a-SbTeSe (atomic ratio Sb:Te:Se = 16:34:50) / r2SCAN+rVV10 (remark: a learned potential made the glass; this method failed its lab check; its conductivities tend to be low) / Allen-Feldman thermal conductivity at 100 K: 0.134 W/m·K / Allen-Feldman thermal conductivity at 150 K: 0.140 W/m·K / Allen-Feldman thermal conductivity at 200 K: 0.142 W/m·K / Allen-Feldman thermal conductivity at 250 K: 0.143 W/m·K / Allen-Feldman thermal conductivity at 400 K: 0.145 W/m·K / Allen-Feldman thermal conductivity at 500 K: 0.145 W/m·K